Calculated properties

compound  case  theory  remark  result
second saddle point along the reaction coordinate for Ge–Sn cleavage by HF2⁻ in water (GeSn modeled as a GeF3-SnH3 cluster)  3 further explicit waters, etchant at 1 mol/L, associative path; at this point: Ge-F forms and H transfer  ωB97M-V/SMD//B3LYP-D4  -  bond order (Wiberg) of the Ge–Sn linkage to the departing fragment 0.87; IAO charge on the central Ge atom 1.40 e; leaving-tin IAO charge 0.55 e; Wiberg bond index of the forming Ge–F bond 0.16
intermediate in the aqueous oxidation of the Ge-Sn bond of Ge(OH)3-SnH3 (a cluster model of GeSn) by H2O2  3 further explicit waters, etchant at 1 mol/L, multistep oxidation; at this point: adduct  ωB97M-V/SMD//B3LYP-D4  -  bond order (Wiberg) of the Ge–Sn linkage to the departing fragment 0.86; IAO charge on the central Ge atom 1.21 e; leaving-tin IAO charge 0.60 e
second transition state in the aqueous oxidation of the Ge-Sn bond of Ge(OH)3-SnH3 (a cluster model of GeSn) by H2O2  3 further explicit waters, etchant at 1 mol/L, multistep oxidation; at this point: Sn-O forms, Ge-Sn breaks, O-O breaks and 2 H transfers  ωB97M-V/SMD//B3LYP-D4  probably too high, as this functional overestimates saddles with a long O-O bond  bond order (Wiberg) of the Ge–Sn linkage to the departing fragment 0.58; IAO charge on the central Ge atom 1.36 e; leaving-tin IAO charge 0.64 e
first TS of Ge-Sn cleavage (GeSn cluster model Ge(OH)3-SnH3, etching species F⁻, aqueous)  3 further explicit waters, etchant at 1 mol/L, associative path; at this point: Ge-F forms  ωB97M-V/SMD//B3LYP-D4  -  bond order (Wiberg) of the Ge–Sn linkage to the departing fragment 0.87; IAO charge on the central Ge atom 1.25 e; leaving-tin IAO charge 0.58 e; Wiberg bond index of the forming Ge–F bond 0.16
the first intermediate in the aqueous cleavage of the Ge-Sn bond of Ge(OH)3-SnH3 (a cluster model of GeSn) by OH⁻  3 further explicit waters, etchant at 1 mol/L, associative path; at this point: adduct  ωB97M-V/SMD//B3LYP-D4  -  bond order (Wiberg) of the Ge–Sn linkage to the departing fragment 0.86; IAO charge on the central Ge atom 1.27 e; leaving-tin IAO charge 0.45 e
second transition state of water attack on the GeSn model cluster GeF3-SnH3 in aqueous solution (Ge–Sn cleavage pathway)  3 further explicit waters, in pure water, associative path; at this point: Ge-Sn breaks and 2 H transfers  ωB97M-V/SMD//B3LYP-D4  -  bond order (Wiberg) of the Ge–Sn linkage to the departing fragment 0.07; IAO charge on the central Ge atom 1.88 e; leaving-tin IAO charge -0.09 e
third transition state in the aqueous oxidation of the Ge-Sn bond of GeF3-SnH3 (a cluster model of GeSn) by H2O2  3 further explicit waters, etchant at 1 mol/L, multistep oxidation; at this point: Sn-O forms, Ge-Sn breaks and Ge-O breaks  ωB97M-V/SMD//B3LYP-D4  -  bond order (Wiberg) of the Ge–Sn linkage to the departing fragment 0.46; IAO charge on the central Ge atom 1.16 e; leaving-tin IAO charge 0.93 e
the second intermediate in the aqueous oxidation of the Ge-Sn bond of GeF3-SnH3 (a cluster model of GeSn) by H2O2  3 further explicit waters, etchant at 1 mol/L, multistep oxidation; at this point: adduct  ωB97M-V/SMD//B3LYP-D4  -  bond order (Wiberg) of the Ge–Sn linkage to the departing fragment 0.83; IAO charge on the central Ge atom 1.33 e; leaving-tin IAO charge 0.68 e; Wiberg bond order of the new Ge–O bond 0.30